## Ag1 Al1 (#187), m/n superlattice, m = 1, n = 1
DFT (LDA) results
Debye characteristic temperature from elastic data: 307.9 K

## As1 Bi1 Ga1 In1 (#25), m/n superlattice, m = 1, n = 1
DFT-PBEsol results
N(E) within ~0.4 eV of E_F: 0.129 states/eV per atom
Hill-averaged shear modulus G_H: 20.21 GPa
E_VRH: 53.10 GPa
Γ-point frequency of the computational cell's topmost phonon branch: 209.4 cm-1
polycrystalline Poisson's ratio ν (Hill average): 0.314
v_L (polycrystal): 3.379 km/s

## Co3 Ni3 Pt2 (#47), m/n superlattice, m = 1, n = 1
EAM (force field) results
V/N: 11.7 Å³ per atom

## Mo4 Nb1 (#87)
DFT (r2SCAN) results
N(E) within ~0.4 eV of E_F: 0.506 states/eV per atom

## BeAl2Te4 (I-4)
DFT-PBEsol results
ΔH_f: -0.37 eV atom⁻¹

## Co4 Fe1 Pt1 (#38)
DFT-PBEsol results
theoretical energy gap: 0.00 eV

## Mo1 N1 Ta1 (#129)
PET-OMat-S (machine-learned potential) results
ΔH_f: -0.78 eV atom⁻¹

## Se1 Sn1 Te1 (#156), m/n superlattice, m = 3, n = 3
rev-vdW-DF2 results
mass density: 6.350 g/cm^3
nearest-neighbor distance averaged over all atoms: 2.879 angstrom
a: 4.009 angstrom
mean Se–neighbor distance (3 nearest neighbors): 2.797 angstrom
mean Te–neighbor distance (3 nearest neighbors): 2.991 angstrom